Calculations on atomic phosphorus overlayer on the rhodium (211) surface (in-plane cell area 1.07 nm²) with optB88-vdW//rev-vdW-DF2 (remark: the surface itself rearranges; at best metastable in rev-vdW-DF2; may be far too high, as forms that rebuild the surface were set aside) yield an adsorbate formation energy averaged over the layer, 20.6 nm⁻², with chemical potentials set by PH3(g) and H2(g) of -0.78 eV.

Calculations on a layer of adsorbed C5H5 on a Ni(111) slab (in-plane cell area 0.85 nm²) with rev-vdW-DF2 (remark: not checked against measurements; at best metastable in rev-vdW-DF2; a forced packing, past saturation) yield an adsorbate formation energy averaged over the layer, 4.7 nm⁻², with chemical potentials set by CH4(g) and H2(g) of 5.52 eV.

Calculations on an adlayer of atomic F on Si-terminated hexagonal MoSi2(10-11) (1.07 nm² cell) with RPBE//rev-vdW-DF2 (remark: not checked against measurements; the surface itself rearranges; lies above a mixture of thinner and denser layers in rev-vdW-DF2) yield an E_f per adsorbate at 5.6 nm⁻² (average, referenced to F2(g)) of -3.68 eV.

With r²SCAN+rVV10//rev-vdW-DF2, we obtain for SiH adsorbed on Ru(10-11) (in-plane cell area 0.93 nm²) an adsorbate formation energy averaged over the layer, 1.1 nm⁻², with chemical potentials set by SiH4(g) and H2(g) of -2.60 eV, an adsorbate formation energy averaged over the layer, 4.3 nm⁻², with chemical potentials set by SiH4(g) and H2(g) of -2.54 eV, an adsorbate formation energy averaged over the layer, 7.6 nm⁻², with chemical potentials set by SiH4(g) and H2(g) of -2.48 eV, an adsorbate formation energy averaged over the layer, 8.6 nm⁻², with chemical potentials set by SiH4(g) and H2(g) of -2.36 eV, an adsorbate formation energy averaged over the layer, 9.7 nm⁻², with chemical potentials set by SiH4(g) and H2(g) of -2.29 eV and an adsorbate formation energy averaged over the layer, 11.9 nm⁻², with chemical potentials set by SiH4(g) and H2(g) of -2.10 eV.